Relaxed structures from a DFT study of interstitial Al at the perfect 60° dislocation in Si (Fd-3m)

They can include metastable forms and reference structures, such as a clean host or a free molecule. Learned potentials proposed many of the starting structures, and made any amorphous part.

The defect in the dipole's cell (AlSi576, net moment 1 μB), relaxed in r2SCAN:
577
Lattice="18.2425 -18.9558 -1.0481 21.6862 18.9558 0.6063 0 0 15.3992" pbc="T T T"
Si 23.802 -0.409 -0.173
Si 25.93 0.454 -0.161
Si 17.624 -2.762 -0.059
Si 19.831 -16.199 0.007
Si 22.112 -15.398 0.021
Si 15.475 -3.598 0.007
Si 22.099 -3.564 -0.03
Si 24.307 -2.742 -0.006
Si 15.495 -15.434 0.061
Si 15.643 -13.083 0.13
Si 22.276 -13.032 0.07
Si 17.847 -12.25 0.084
Si 24.548 -12.27 0.112
Si 17.89 -9.892 0.104
Si 24.594 -9.876 0.11
Si 20.101 -9.086 0.081
Si 13.499 -6.833 0.144
Si 20.046 -6.724 0.051
Si 26.842 -6.654 0.128
Si 15.64 -5.95 0.086
Si 22.257 -5.928 0.052
Si 11.296 -3.178 0.143
Si 13.542 -9.151 0.172
Si 26.849 -9.079 0.171
Si 29.095 -5.77 0.192
Si 29.097 -3.316 0.151
Si 11.342 -9.881 0.339
Si 10.89 -0.93 0.331
Si 31.535 -2.639 0.355
Si 32.241 -0.336 0.445
Si 9.127 -6.141 0.481
Si 38.806 -0.429 0.516
Si 34.515 0.396 0.514
Si 6.911 -6.78 0.604
Si 9.141 -3.856 0.589
Si 34.963 2.729 0.724
Si 4.983 -2.743 0.758
Si 30.802 3.843 0.891
Si 33.031 6.769 0.876
Si 5.429 -0.408 0.97
Si 7.705 0.311 1.039
Si 1.148 0.416 0.975
Si 30.815 6.13 0.997
Si 8.399 2.62 1.133
Si 28.597 9.869 1.139
Si 29.056 0.91 1.166
Si 28.646 3.161 1.32
Si 10.841 3.288 1.343
Si 10.841 5.741 1.298
Si 26.437 6.819 1.325
Si 13.089 9.053 1.32
Si 26.397 9.138 1.302
Si 24.299 13.071 1.349
Si 17.676 5.912 1.434
Si 24.293 5.941 1.393
Si 13.094 6.629 1.363
Si 19.887 6.71 1.432
Si 19.836 9.073 1.401
Si 15.342 9.86 1.374
Si 22.046 9.881 1.375
Si 22.093 12.24 1.396
Si 15.391 12.255 1.371
Si 17.663 13.016 1.414
Si 24.45 15.423 1.42
Si 15.622 2.725 1.498
Si 22.304 2.748 1.542
Si 17.829 3.547 1.517
Si 24.451 3.588 1.474
Si 17.832 15.382 1.465
Si 20.113 16.188 1.477
Si 13.975 -0.458 1.677
Si 20.528 -0.416 1.732
Si 16.113 0.388 1.667
Si 22.702 0.406 1.742
Si 27.188 -0.298 1.756
Si 18.765 -15.397 1.942
Si 18.752 -3.57 1.882
Si 25.54 -3.502 1.949
Si 14.375 -2.808 1.927
Si 20.936 -2.762 1.873
Si 16.532 -16.241 1.965
Si 18.933 -13.038 1.999
Si 21.17 -12.237 1.995
Si 21.219 -9.87 2.006
Si 16.796 -9.098 2.035
Si 23.457 -9.082 2.024
Si 16.736 -6.745 2.011
Si 23.418 -6.702 1.988
Si 18.92 -5.93 1.968
Si 25.653 -5.887 2.028
Si 12.362 -3.906 2.047
Si 27.781 -2.614 2.007
Si 14.582 -12.263 2.063
Si 14.613 -9.926 2.092
Si 27.974 -9.924 2.114
Si 30.23 -6.626 2.142
Si 12.435 -6.189 2.122
Si 32.517 -5.887 2.245
Si 10.239 -9.162 2.303
Si 32.641 -3.502 2.284
Si 34.985 -2.766 2.348
Si 31.182 0.71 2.265
Si 10.229 -6.862 2.365
Si 35.51 -0.439 2.435
Si 8.121 -2.95 2.549
Si 37.774 0.38 2.454
Si 5.862 -5.96 2.552
Si 5.933 -3.633 2.65
Si 33.968 3.611 2.665
Si 10.844 -0.898 2.776
Si 31.763 2.936 2.755
Si 34.063 5.942 2.771
Si 2.188 -0.396 2.902
Si 4.473 0.41 2.94
Si 8.566 -0.667 2.959
Si 4.955 2.745 2.994
Si 29.719 6.83 2.972
Si 29.699 9.133 3.034
Si 7.299 3.466 3.06
Si 7.42 5.856 3.094
Si 27.55 6.058 3.231
Si 9.708 6.597 3.199
Si 11.962 9.897 3.224
Si 25.309 9.937 3.223
Si 12.149 2.624 3.324
Si 27.64 3.735 3.345
Si 14.286 5.874 3.309
Si 16.519 6.691 3.346
Si 23.188 6.734 3.316
Si 16.482 9.071 3.309
Si 23.135 9.087 3.293
Si 18.72 9.859 3.326
Si 18.772 12.226 3.337
Si 25.342 12.263 3.259
Si 21.011 13.03 3.333
Si 25.558 2.799 3.41
Si 14.396 3.492 3.387
Si 21.174 3.56 3.449
Si 21.006 5.918 3.363
Si 21.184 15.39 3.393
Si 23.426 16.223 3.375
Si 12.688 0.305 3.503
Si 18.992 2.748 3.464
Si 17.221 -0.424 3.635
Si 19.385 0.401 3.63
Si 23.92 -0.394 3.683
Si 26.083 0.487 3.678
Si 22.106 -3.557 3.818
Si 17.634 -2.767 3.798
Si 24.321 -2.742 3.842
Si 19.827 -16.196 3.858
Si 15.478 -15.434 3.896
Si 22.106 -15.391 3.87
Si 22.274 -13.027 3.919
Si 17.845 -12.252 3.932
Si 20.101 -9.085 3.929
Si 20.049 -6.721 3.897
Si 15.64 -5.956 3.941
Si 22.262 -5.924 3.899
Si 15.487 -3.602 3.853
Si 11.218 -2.999 3.857
Si 15.636 -13.079 3.968
Si 24.546 -12.266 3.959
Si 17.889 -9.892 3.952
Si 24.593 -9.874 3.958
Si 26.848 -9.078 4.019
Si 13.512 -6.872 4.048
Si 26.839 -6.653 3.975
Si 29.089 -5.767 4.037
Si 29.083 -3.316 3.987
Si 13.546 -9.182 4.051
Si 11.34 -9.904 4.195
Si 31.505 -2.645 4.188
Si 32.076 -0.314 4.203
Si 9.136 -6.096 4.319
Si 34.415 0.405 4.322
Si 6.922 -6.754 4.445
Si 9.132 -3.797 4.413
Si 38.804 -0.433 4.369
Si 5.01 -2.744 4.625
Si 34.937 2.729 4.554
Si 33.022 6.743 4.732
Si 1.128 0.423 4.819
Si 30.812 3.788 4.762
Si 5.533 -0.419 4.861
Si 30.808 6.087 4.857
Si 7.878 0.29 4.976
Si 8.433 2.626 4.994
Si 28.601 9.892 4.983
Si 26.426 6.861 5.125
Si 26.395 9.172 5.125
Si 10.856 3.297 5.201
Si 10.847 5.747 5.152
Si 24.296 5.952 5.234
Si 13.096 6.634 5.213
Si 13.088 9.058 5.169
Si 15.343 9.857 5.227
Si 22.047 9.881 5.227
Si 15.392 12.248 5.225
Si 22.095 12.241 5.249
Si 24.306 13.066 5.211
Si 15.612 2.724 5.345
Si 28.716 3.003 5.291
Si 24.447 3.599 5.319
Si 17.673 5.909 5.285
Si 19.885 6.707 5.284
Si 19.836 9.072 5.253
Si 17.663 13.013 5.265
Si 17.831 15.377 5.314
Si 24.468 15.421 5.284
Si 20.109 16.185 5.327
Si 22.304 2.755 5.385
Si 17.826 3.541 5.367
Si 13.842 -0.503 5.499
Si 16.008 0.376 5.501
Si 20.557 -0.412 5.564
Si 22.724 0.413 5.558
Si 18.76 -3.571 5.736
Si 20.944 -2.76 5.723
Si 27.239 -0.327 5.666
Si 16.514 -16.236 5.808
Si 18.755 -15.4 5.792
Si 18.928 -13.041 5.849
Si 21.167 -12.239 5.847
Si 23.415 -6.706 5.839
Si 18.93 -5.929 5.819
Si 12.29 -3.738 5.81
Si 25.538 -3.511 5.801
Si 14.376 -2.811 5.764
Si 14.6 -12.277 5.919
Si 21.217 -9.872 5.856
Si 16.802 -9.096 5.885
Si 23.455 -9.085 5.874
Si 16.746 -6.741 5.862
Si 12.387 -6.063 5.938
Si 25.65 -5.894 5.88
Si 27.783 -2.642 5.862
Si 14.631 -9.951 5.952
Si 27.974 -9.919 5.963
Si 30.228 -6.617 5.989
Si 10.243 -9.145 6.143
Si 32.515 -5.876 6.091
Si 32.64 -3.487 6.12
Si 10.221 -6.842 6.205
Si 34.982 -2.76 6.191
Si 31.372 0.654 6.213
Si 35.46 -0.426 6.25
Si 37.747 0.385 6.289
Si 29.087 0.894 6.325
Si 5.88 -5.955 6.408
Si 8.183 -2.949 6.423
Si 5.978 -3.624 6.515
Si 34.013 3.619 6.526
Si 31.825 2.933 6.623
Si 34.079 5.947 6.626
Si 2.168 -0.392 6.728
Si 4.434 0.422 6.747
Si 4.955 2.751 6.835
Si 29.714 6.85 6.811
Si 8.766 -0.725 6.917
Si 7.3 3.481 6.9
Si 7.42 5.867 6.939
Si 29.704 9.151 6.875
Si 9.708 6.604 7.048
Si 27.579 3.898 7.114
Si 27.507 6.181 7.051
Si 23.141 9.088 7.144
Si 11.961 9.904 7.074
Si 25.326 9.913 7.084
Si 25.36 12.251 7.116
Si 12.151 2.593 7.182
Si 25.56 2.814 7.244
Si 14.392 3.483 7.239
Si 14.282 5.868 7.16
Si 21.014 5.917 7.213
Si 16.515 6.686 7.197
Si 23.197 6.735 7.166
Si 16.479 9.066 7.16
Si 18.717 9.856 7.176
Si 18.768 12.223 7.188
Si 21.006 13.027 7.183
Si 21.176 15.387 7.24
Si 23.411 16.228 7.216
Si 18.995 2.748 7.312
Si 21.179 3.556 7.299
Si 17.219 -0.42 7.447
Si 12.751 0.278 7.427
Si 23.84 -0.394 7.531
Si 19.395 0.401 7.455
Si 25.975 0.476 7.496
Si 17.625 -2.762 7.64
Si 19.83 -16.199 7.705
Si 22.111 -15.398 7.72
Si 15.475 -3.598 7.707
Si 22.107 -3.557 7.67
Si 24.317 -2.734 7.69
Si 15.492 -15.433 7.762
Si 15.642 -13.082 7.83
Si 22.276 -13.032 7.769
Si 24.548 -12.27 7.811
Si 17.847 -12.249 7.784
Si 17.891 -9.89 7.804
Si 24.594 -9.876 7.809
Si 20.102 -9.084 7.781
Si 13.499 -6.833 7.843
Si 20.049 -6.721 7.751
Si 26.842 -6.652 7.826
Si 15.64 -5.95 7.785
Si 22.262 -5.923 7.751
Si 29.097 -3.311 7.841
Si 11.296 -3.178 7.843
Si 13.542 -9.152 7.871
Si 26.849 -9.078 7.87
Si 29.093 -5.766 7.893
Si 11.342 -9.883 8.039
Si 31.533 -2.646 8.046
Si 10.89 -0.93 8.031
Si 32.223 -0.344 8.132
Si 9.127 -6.141 8.18
Si 38.801 -0.428 8.209
Si 34.5 0.398 8.22
Si 6.912 -6.781 8.303
Si 9.141 -3.856 8.289
Si 34.958 2.731 8.423
Si 4.983 -2.743 8.457
Si 30.809 3.837 8.584
Si 33.031 6.766 8.575
Si 5.429 -0.408 8.669
Si 7.705 0.311 8.738
Si 1.145 0.417 8.672
Si 30.815 6.126 8.697
Si 29.043 0.932 8.759
Si 8.4 2.62 8.833
Si 28.597 9.869 8.838
Si 28.647 3.173 9.021
Si 10.841 3.289 9.042
Si 10.841 5.742 8.997
Si 26.438 6.82 9.029
Si 13.087 9.057 9.016
Si 26.398 9.139 9.005
Si 24.299 13.071 9.049
Si 17.676 5.912 9.133
Si 24.294 5.943 9.091
Si 13.093 6.632 9.061
Si 19.887 6.71 9.131
Si 19.836 9.073 9.101
Si 15.341 9.859 9.075
Si 22.046 9.88 9.075
Si 22.093 12.239 9.096
Si 15.389 12.253 9.072
Si 17.662 13.017 9.114
Si 24.45 15.423 9.12
Si 15.622 2.725 9.196
Si 22.306 2.751 9.241
Si 17.829 3.547 9.215
Si 24.453 3.592 9.166
Si 17.83 15.384 9.162
Si 20.112 16.188 9.177
Si 13.974 -0.458 9.375
Si 20.535 -0.414 9.428
Si 16.113 0.388 9.364
Si 22.71 0.409 9.435
Si 27.206 -0.291 9.478
Si 18.767 -15.395 9.641
Si 18.753 -3.569 9.581
Si 14.374 -2.808 9.626
Si 20.937 -2.761 9.571
Si 16.536 -16.239 9.663
Si 18.935 -13.037 9.697
Si 21.172 -12.235 9.694
Si 21.221 -9.868 9.705
Si 16.796 -9.099 9.734
Si 23.459 -9.079 9.723
Si 16.736 -6.745 9.711
Si 23.421 -6.699 9.688
Si 18.921 -5.929 9.667
Si 25.658 -5.886 9.73
Si 12.361 -3.907 9.747
Si 25.537 -3.499 9.651
Si 27.794 -2.626 9.712
Si 14.581 -12.265 9.763
Si 14.612 -9.927 9.792
Si 27.974 -9.925 9.813
Si 30.229 -6.629 9.841
Si 12.434 -6.19 9.821
Si 32.515 -5.888 9.945
Si 10.238 -9.164 10.002
Si 32.644 -3.502 9.974
Si 34.987 -2.763 10.048
Si 31.188 0.72 9.966
Si 10.229 -6.863 10.065
Si 35.519 -0.439 10.128
Si 8.121 -2.95 10.249
Si 37.78 0.382 10.151
Si 5.862 -5.96 10.252
Si 5.933 -3.633 10.35
Si 33.968 3.607 10.368
Si 10.844 -0.898 10.476
Si 31.753 2.951 10.471
Si 34.059 5.94 10.472
Si 2.187 -0.395 10.598
Si 4.473 0.41 10.638
Si 8.566 -0.667 10.659
Si 4.955 2.745 10.693
Si 29.718 6.828 10.671
Si 29.698 9.132 10.733
Si 7.299 3.466 10.759
Si 7.42 5.856 10.793
Si 27.551 6.05 10.934
Si 9.708 6.596 10.899
Si 11.961 9.896 10.923
Si 25.308 9.937 10.924
Si 12.149 2.624 11.023
Si 14.285 5.875 11.007
Si 16.519 6.691 11.045
Si 23.188 6.731 11.017
Si 16.481 9.07 11.009
Si 23.135 9.085 10.994
Si 18.719 9.859 11.025
Si 18.772 12.226 11.036
Si 25.342 12.264 10.96
Si 21.01 13.03 11.032
Si 25.549 2.806 11.11
Si 14.395 3.493 11.085
Si 21.171 3.56 11.146
Si 27.642 3.722 11.051
Si 21.005 5.918 11.062
Si 21.184 15.389 11.091
Si 23.425 16.224 11.074
Si 12.688 0.305 11.202
Si 18.99 2.748 11.162
Si 17.22 -0.424 11.332
Si 19.383 0.401 11.325
Si 23.9 -0.398 11.387
Si 26.06 0.496 11.394
Si 22.101 -3.558 11.518
Si 17.632 -2.767 11.496
Si 24.315 -2.741 11.543
Al 29.22 -0.441 11.452
Si 19.83 -16.195 11.556
Si 15.492 -15.424 11.596
Si 22.107 -15.391 11.569
Si 22.274 -13.027 11.618
Si 17.849 -12.247 11.631
Si 20.102 -9.084 11.628
Si 20.048 -6.72 11.597
Si 15.639 -5.957 11.641
Si 22.262 -5.924 11.599
Si 15.486 -3.602 11.552
Si 11.218 -2.999 11.556
Si 15.642 -13.073 11.668
Si 24.545 -12.267 11.658
Si 17.891 -9.889 11.652
Si 24.591 -9.877 11.657
Si 26.846 -9.084 11.719
Si 13.511 -6.873 11.748
Si 26.836 -6.662 11.677
Si 29.091 -5.801 11.749
Si 29.083 -3.328 11.695
Si 13.545 -9.183 11.751
Si 11.339 -9.905 11.895
Si 31.522 -2.642 11.885
Si 32.152 -0.304 11.912
Si 9.135 -6.096 12.018
Si 34.481 0.423 12.036
Si 6.921 -6.754 12.145
Si 9.132 -3.797 12.112
Si 38.812 -0.435 12.064
Si 5.009 -2.744 12.324
Si 34.955 2.746 12.26
Si 33.021 6.742 12.434
Si 1.132 0.424 12.516
Si 30.801 3.794 12.474
Si 5.532 -0.419 12.559
Si 30.804 6.092 12.561
Si 7.876 0.291 12.676
Si 8.433 2.626 12.693
Si 28.6 9.892 12.682
Si 26.425 6.856 12.826
Si 26.394 9.169 12.825
Si 10.856 3.296 12.901
Si 10.847 5.746 12.852
Si 24.294 5.947 12.937
Si 13.096 6.633 12.912
Si 13.088 9.057 12.868
Si 15.342 9.857 12.926
Si 22.047 9.88 12.926
Si 15.392 12.248 12.924
Si 22.095 12.24 12.948
Si 24.305 13.067 12.91
Si 15.61 2.724 13.043
Si 28.716 2.98 12.999
Si 24.44 3.592 13.026
Si 17.672 5.908 12.985
Si 19.884 6.708 12.984
Si 19.835 9.072 12.952
Si 17.663 13.012 12.964
Si 17.833 15.375 13.013
Si 24.467 15.422 12.983
Si 20.11 16.185 13.025
Si 22.295 2.754 13.085
Si 17.825 3.541 13.066
Si 13.842 -0.503 13.197
Si 16.008 0.376 13.199
Si 20.542 -0.416 13.262
Si 22.703 0.412 13.258
Si 18.757 -3.573 13.435
Si 20.939 -2.762 13.422
Si 27.218 -0.322 13.408
Si 16.522 -16.235 13.508
Si 18.76 -15.399 13.491
Si 18.93 -13.04 13.548
Si 21.169 -12.239 13.546
Si 23.414 -6.706 13.539
Si 18.928 -5.931 13.518
Si 12.289 -3.738 13.51
Si 25.527 -3.514 13.502
Si 14.376 -2.812 13.464
Si 14.6 -12.278 13.619
Si 21.217 -9.872 13.556
Si 16.802 -9.097 13.585
Si 23.456 -9.086 13.574
Si 16.744 -6.742 13.561
Si 12.386 -6.064 13.637
Si 25.65 -5.897 13.581
Si 27.776 -2.649 13.577
Si 14.63 -9.952 13.652
Si 27.974 -9.922 13.664
Si 30.234 -6.632 13.697
Si 10.24 -9.146 13.843
Si 32.515 -5.874 13.787
Si 32.644 -3.481 13.832
Si 10.22 -6.842 13.904
Si 34.99 -2.759 13.891
Si 31.394 0.651 13.917
Si 35.495 -0.432 13.962
Si 37.77 0.384 13.988
Si 5.88 -5.955 14.107
Si 8.183 -2.949 14.122
Si 29.093 0.883 14.095
Si 5.978 -3.624 14.214
Si 34.014 3.619 14.23
Si 31.821 2.94 14.329
Si 34.078 5.947 14.328
Si 2.167 -0.391 14.428
Si 4.434 0.422 14.447
Si 4.955 2.751 14.534
Si 29.709 6.851 14.514
Si 8.766 -0.724 14.617
Si 7.299 3.481 14.6
Si 7.419 5.867 14.638
Si 29.7 9.152 14.575
Si 27.505 6.167 14.748
Si 9.708 6.603 14.748
Si 27.571 3.881 14.819
Si 23.141 9.087 14.844
Si 11.964 9.894 14.777
Si 25.325 9.914 14.782
Si 25.359 12.251 14.814
Si 12.151 2.593 14.882
Si 14.392 3.482 14.939
Si 14.282 5.867 14.86
Si 21.012 5.917 14.913
Si 16.515 6.686 14.896
Si 23.196 6.734 14.867
Si 16.48 9.065 14.859
Si 18.717 9.856 14.876
Si 18.769 12.223 14.887
Si 21.006 13.027 14.882
Si 21.176 15.386 14.939
Si 23.411 16.229 14.915
Si 18.992 2.747 15.012
Si 25.551 2.8 14.953
Si 21.175 3.557 15
Si 17.216 -0.42 15.148
Si 12.752 0.278 15.127
Si 19.39 0.4 15.157
